Calculated properties

r2SCAN meta-GGA predicts that Sr2LuBiO6 (C2/m, no. 12) (remark: doubtful) has a hole mass (harmonic mean over directions) of 1.271 m_e. SCAN predicts that Fr4ZnP2 (R-3m, no. 166) has a hole mass (harmonic mean over directions) of 1.070 m_e. AM05+U gives Cu3VSe3Te (R3m, no. 160) a hole mass (harmonic mean over directions) of 0.520 m_e. DFT (PBEsol) gives InAlO3 (Pmn21) (remark: doubtful) a hole mass (harmonic mean over directions) of 2.898 m_e. r2SCAN+D4 predicts that RbLi2BiBr6 (R-3, no. 148) has a hole mass (harmonic mean over directions) of 2.188 m_e. DFT-LDA gives AlPS3Se (P1, no. 1) (remark: doubtful) a hole mass (harmonic mean over directions) of 0.940 m_e. r2SCAN meta-GGA predicts that Cs4TeHI (I4mm, no. 107) has a hole mass (harmonic mean over directions) of 1.543 m_e. N12-SX gives Cs4AuCl3 (Pm-3m, no. 221) a hole mass (harmonic mean over directions) of 0.555 m_e. DFT (PBEsol) gives ordered Cs1.5Na1.5As (R-3m, no. 166) (remark: doubtful: the gap is so narrow that the bands may be inverted) a hole mass (harmonic mean over directions) of 1.558 m_e. PBEsol+D3 predicts that Cs2Na3LiBiAs (Pm) (remark: doubtful: the gap is so narrow that the bands may be inverted) has a hole mass (harmonic mean over directions) of 0.143 m_e. r2SCAN+rVV10 predicts that CsAuO2 (C2/m, no. 12) (remark: doubtful: it relaxed to a cell whose proportions differ from the given one's by over 8%) has a hole mass (harmonic mean over directions) of 1.425 m_e and a median energy of the optical transitions of 6.365 eV. r2SCAN meta-GGA predicts that Cu2InGaS4 (I-42m, no. 121) has a hole mass (harmonic mean over directions) of 0.358 m_e. optB88-vdW predicts that LiAlSe2 (I4/mcm, no. 140) has a hole mass (harmonic mean over directions) of 0.726 m_e. DFT-LDA gives K3Tl2InO6 (C2/m, no. 12) (remark: doubtful) a hole mass (harmonic mean over directions) of 1.175 m_e. optB86b-vdW predicts that LiAl2NbO6 (R3) has a hole mass (harmonic mean over directions) of 2.270 m_e. r2SCAN meta-GGA gives Cu2GaAlSe3S (P1, no. 1) a hole mass (harmonic mean over directions) of 0.411 m_e, a highest zone-centre vibration of the computed cell of 410.1 cm⁻¹ and an energy of mixing from Cu2GaAlSe4 and Cu2GaAlS4 in the I-4 structure of 4.128 meV/atom. SG4 gives ordered Cs0.4Li0.6At (C2/m, no. 12) a hole mass (harmonic mean over directions) of 0.755 m_e. mTASK predicts that Pb4CdSTe4 (R3m) has a hole mass (harmonic mean over directions) of 0.269 m_e. r2SCAN meta-GGA predicts that Ca2NBr (R3m, no. 160) (remark: doubtful) has a hole mass (harmonic mean over directions) of 2.993 m_e. r2SCAN meta-GGA predicts that ordered Mg0.4Zn0.6O (R3m, no. 160) has a hole mass (harmonic mean over directions) of 0.891 m_e. DFT-LDA gives InAl3As2Sb2 (Pm, no. 6) a hole mass (harmonic mean over directions) of 0.176 m_e. rVV10 gives Pt4Se3S5 (Pm) (remark: doubtful: the gap is so narrow that the bands may be inverted) a hole mass (harmonic mean over directions) of 0.876 m_e. DFT (PBEsol) predicts that LiInO2 (P3m1, no. 156) (remark: doubtful) has a hole mass (harmonic mean over directions) of 1.201 m_e. DFT (PBEsol) gives InGa4P3As2 (R3m) a hole mass (harmonic mean over directions) of 0.143 m_e, a shear modulus (Hill average) of 43.26 GPa, a Young's modulus (Hill average) of 108.6 GPa, an elastic constant C11 of 138.0 GPa and an elastic constant C12 of 44.27 GPa.